Calculations on Pd5AgGe2 [Immm] with r2SCAN yield a lightness (L*) of 78, a CIELAB a* (+ red, − green) of 4, a CIE b* of 4 and a CIELAB chroma C* of 6. With r2SCAN, we obtain for Ni3Pt2Al4 [C2/m] a lightness (L*) of 76, a CIELAB a* (+ red, − green) of 3, a CIE b* of 7 and a CIELAB chroma C* of 7. With r2SCAN, we obtain for SrMgRh2Ge2 [P4mm] a lightness (L*) of 75, a CIELAB a* (+ red, − green) of -1, a CIE b* of 1 and a CIELAB chroma C* of 1. Calculations on Ru3Ir [Pmm2] with r2SCAN yield a lightness (L*) of 87, a CIELAB a* (+ red, − green) of -2, a CIE b* of -2 and a CIELAB chroma C* of 3. Calculations on YSnBi [Cmcm] with r2SCAN+rVV10 yield a lightness (L*) of 78, a CIELAB a* (+ red, − green) of 2, a CIE b* of 1 and a CIELAB chroma C* of 2. Calculations on Ca3IrAg [Fmmm] with r2SCAN yield a lightness (L*) of 78, a CIELAB a* (+ red, − green) of 0.00, a CIE b* of 7 and a CIELAB chroma C* of 7. Calculations on YbBe13 [Fm-3c] with r2SCAN yield a lightness (L*) of 78, a CIELAB a* (+ red, − green) of -2, a CIE b* of 8 and a CIELAB chroma C* of 8. With r2SCAN, we obtain for Sc2HfRu2 [Cmmm] a lightness (L*) of 76, a CIELAB a* (+ red, − green) of 3, a CIE b* of 8 and a CIELAB chroma C* of 9. Calculations on Ca2Rh5B2Sb [P4/mbm] with r2SCAN yield a lightness (L*) of 76, a CIELAB a* (+ red, − green) of -2, a CIE b* of 6 and a CIELAB chroma C* of 6. Calculations on CaHfBi2 [R-3m] with r2SCAN+rVV10 yield a lightness (L*) of 65, a CIELAB a* (+ red, − green) of 7, a CIE b* of -4 and a CIELAB chroma C* of 8. With r2SCAN, we obtain for La2Ru2Zn [C2/c] a lightness (L*) of 78, a CIELAB a* (+ red, − green) of 0.00, a CIE b* of -1 and a CIELAB chroma C* of 1. Calculations on CoGe4 [I4/mmm] with r2SCAN yield a lightness (L*) of 78, a CIELAB a* (+ red, − green) of -1, a CIE b* of -2 and a CIELAB chroma C* of 2.